Simulation summary

Ta substituting for Sc at the Σ5 (210)[001] symmetric tilt grain boundary in L12 Al$_3$Sc, areal solute density 2.68 atoms/nm² by LAK + Landauer transport (remark: the same calculation in r2SCAN missed its lab check on pure metals' clean boundaries; may not be converged) -> solute-induced increase in specific grain boundary resistance 0.43 fΩ m², area-specific resistance 1.99 fΩ m², average electron reflection coefficient 53.3 %, ballistic Landauer conductance per unit area 0.2679 ×10¹⁵ S/m²
fcc Rh Σ3(111)[1-10] symmetric tilt GB (coherent twin) with Cu solute, sitting substitutionally on Rh positions, solute excess counted as 1.33 solute atoms per nm² by r²SCAN + Landauer transport (remark: this method missed its lab check on pure metals' clean boundaries; may not be converged) -> solute-induced increase in specific grain boundary resistance 0.0603 fΩ m², area-specific resistance 0.134 fΩ m², average electron reflection coefficient 22.9 %, ballistic Landauer conductance per unit area 1.707 ×10¹⁵ S/m²
Mo substituting for Al at the (101)[010] symmetric tilt grain boundary in θ-CuAl2, 4.34 solute atoms per nm² by r²SCAN + Landauer transport (remark: this method missed its lab check on pure metals' clean boundaries; a lower structure of the clean boundary exists; the solute changed the boundary's structure; may not be converged) -> solute-induced increase in specific grain boundary resistance 1.17 fΩ m², area-specific resistance 1.84 fΩ m², average electron reflection coefficient 64.2 %, ballistic Landauer conductance per unit area 0.3495 ×10¹⁵ S/m²
B solutes at the symmetric Σ11 (113)[1-10] tilt boundary in fcc Ir, interstitial site, solute coverage 2.72 atoms/nm² by LAK + Landauer transport (remark: the same calculation in r2SCAN missed its lab check on pure metals' clean boundaries; may not be converged) -> solute-induced increase in specific grain boundary resistance 0.003 fΩ m², area-specific resistance 0.301 fΩ m², average electron reflection coefficient 37.7 %, ballistic Landauer conductance per unit area 1.250 ×10¹⁵ S/m²
chlorine at the (001) twist boundary (Σ5) of fcc copper, sitting substitutionally on Cu positions, solute excess counted as 1.56 solute atoms per nm² by LAK + Landauer transport (remark: the same calculation in r2SCAN missed its lab check on pure metals' clean boundaries; may not be converged) -> solute-induced increase in specific grain boundary resistance 0.173 fΩ m², area-specific resistance 0.329 fΩ m², average electron reflection coefficient 26.7 %, ballistic Landauer conductance per unit area 0.8096 ×10¹⁵ S/m²
oxygen at the asymmetric (10 -6 -4 1)/(8 -6 -2 -9) grain boundary with 70° misorientation in hexagonal close-packed ruthenium, energetically lowest configuration sampled, 3.97 solute atoms per square nanometre by PBEsol + Landauer transport (remark: the same calculation in r2SCAN missed its lab check on pure metals' clean boundaries; the solute changed the boundary's structure; a lower structure may exist) -> solute-induced increase in specific grain boundary resistance 0.115 fΩ m², area-specific resistance 0.877 fΩ m², mean probability of electron backscattering into the (10 -6 -4 1) grain for incidence from that grain 55.2 %, mean probability of electron backscattering into the (8 -6 -2 -9) grain for incidence from that grain 60.7 %, ballistic Landauer conductance per unit area 0.6605 ×10¹⁵ S/m²
Ti solute at the fcc Al Σ3 (112)[1-10] STGB, sitting substitutionally on Al positions, solute excess counted as 5.12 solute atoms per nm² by r²SCAN + Landauer transport (remark: this method missed its lab check on pure metals' clean boundaries; the solute changed the boundary's structure; may not be converged) -> solute-induced increase in specific grain boundary resistance 0.573 fΩ m², area-specific resistance 0.911 fΩ m², average electron reflection coefficient 56.3 %, ballistic Landauer conductance per unit area 0.6178 ×10¹⁵ S/m²
C impurity in a Σ13 [-111](431) symmetric tilt boundary of BCC Mo, interstitial site, solute coverage 0.99 atoms/nm² by LAK + Landauer transport (remark: the same calculation in r2SCAN missed its lab check on pure metals' clean boundaries; may not be converged) -> solute-induced increase in specific grain boundary resistance 0.001 fΩ m², area-specific resistance 0.863 fΩ m², average electron reflection coefficient 49.6 %, ballistic Landauer conductance per unit area 0.5746 ×10¹⁵ S/m²